Calculated properties

Task: estimate the r2SCAN with HSE06 band edges result for Mo on Pb's site in tetragonal PbTiO3 (P4mm) (with the pure elements as reservoirs) (remark: not checked against measurements).
Answer: formation energy with the Fermi level at midgap 0.56 eV and favoured charge state with the Fermi energy at the middle of the band gap 2 e

Q: What does rev-vdW-DF2 with HSE06 band edges give for Nb on Zr's site in monoclinic ZrO2 (P21/c) (with the pure elements as reservoirs) (remark: not checked against measurements)?
A: The formation energy with the Fermi level at midgap is 1.97 eV and the favoured charge state with the Fermi energy at the middle of the band gap is 1 e.

Task: estimate the r2SCAN+rVV10 with HSE06 band edges result for Na on the Cd site (NaCd) in hexagonal cadmium(II) sulfide (with the pure elements as reservoirs) (remark: not checked against measurements).
Answer: formation energy with the Fermi level at midgap 0.24 eV and favoured charge state with the Fermi energy at the middle of the band gap -1 e

Task: estimate the HSE06 result for Na on the Ga site (NaGa) in gallium(III) nitride (with the pure elements as reservoirs) (remark: not checked against measurements).
Answer: formation energy with the Fermi level at midgap 4.62 eV, favoured charge state with the Fermi energy at the middle of the band gap -2 e, E_form at the VBM (q = +1) 5.25 eV, E_form at the VBM (q = 0) 5.82 eV, E_form at the VBM (q = -1) 6.66 eV and E_form at the VBM (q = -2) 7.83 eV

Task: estimate the HSE06 result for Sr on the Ga site (SrGa) in β-gallia (C2/m) (on the 4i site with 6 O neighbours at a mean 2.00 Å, with the pure elements as reservoirs) (remark: a lower state may be missing; not checked against measurements).
Answer: formation energy with the Fermi level at midgap 1.21 eV, favoured charge state with the Fermi energy at the middle of the band gap -1 e, E_form at the VBM (q = +1) 2.20 eV, E_form at the VBM (q = 0) 2.42 eV and E_form at the VBM (q = -1) 3.32 eV

Q: What does HSE06 give for K on the Si site (KSi) in zincblende Ge0.5Si0.5 (F-43m) (with the pure elements as reservoirs) (remark: not converged with the cell's size; not checked against measurements)?
A: The formation energy with the Fermi level at midgap is 4.31 eV, the favoured charge state with the Fermi energy at the middle of the band gap is 0.00 e, the E_form at the VBM (q = +1) is 3.93 eV, the E_form at the VBM (q = 0) is 4.31 eV and the E_form at the VBM (q = -1) is 5.05 eV.

Q: What does rev-vdW-DF2 with HSE06 band edges give for C in an interstitial position (C_i) in rhombohedral bismuth(III) telluride (with the pure elements as reservoirs) (remark: a lower state may be missing; not checked against measurements)?
A: The formation energy with the Fermi level at midgap is 4.38 eV and the favoured charge state with the Fermi energy at the middle of the band gap is -2 e.

Task: estimate the rev-vdW-DF2 with HSE06 band edges result for Ti in an interstitial position (Ti_i) in hexagonal lanthanum(III) oxide (with the pure elements as reservoirs) (remark: a lower state may be missing; an unsure finite-size correction; not checked against measurements).
Answer: formation energy with the Fermi level at midgap 0.24 eV and favoured charge state with the Fermi energy at the middle of the band gap 4 e